Calculated properties

Task: estimate the DFT-HSE06 result for monoclinic ZrHfLiN<sub>3</sub> in #12 (remark: doubtful: it includes the strain energy of another functional's geometry).
Answer: excess enthalpy over a mechanical mixture of P-3m1 LiHf<sub>2</sub>N<sub>3</sub> and P-3m1 LiZr<sub>2</sub>N<sub>3</sub> 1.196 meV/atom